Computed values

Pd7Se4 (space group P21212) by r2SCAN meta-GGA => electron-phonon resistivity at 300 K 92.7 micro-ohm cm
TlZr$_2$N MAX phase by HSE06 hybrid DFT => volume per atom 17.5 Å3/atom
tetragonal BeLi$_2$GeSe$_4$ (space group I-4) by r2SCAN meta-GGA => shear modulus 21 GPa, elastic modulus 55 GPa
monoclinic SnLi$_2$Se$_3$ (space group Cc), (0 1 0) face by r2SCAN+rVV10 => surface energy γ 0.51 J/m²